## rhombohedral Nb$_4$Ga$_2$Li$_3$O$_8$ (0001) surface [R-3m, rhombohedral]
r²SCAN results
remark: on (0001), next to Ga
r2SCAN activation energy for H$_2$ dissociation from the gas phase: 1.53 eV
DFT-r2SCAN transition-state energy for bond cleavage in H$_2$: 1.53 eV
adsorption energy ΔE$_{ads}$ of H$_2$ dissociated into neighboring fragments, calculated with r2SCAN: 1.36 eV

## rhombohedral Ti$_8$Si$_3$N$_{10}$ (0001) surface [R3m, rhombohedral]
r²SCAN results
E$_{surf}$: 0.04 J m⁻²

## trigonal SrBaSiO$_4$ [P3, trigonal]
r2SCAN+U ΔSCF, scaled to measurement results
remark: in a strongly distorted host
estimated lowest 4f→5d absorption energy of Ce³⁺: 3.33 eV

## rhombohedral GaO (gallium monoxide) [R-3m, rhombohedral]
rev-vdW-DF2 results
formation enthalpy: -1.52 eV/atom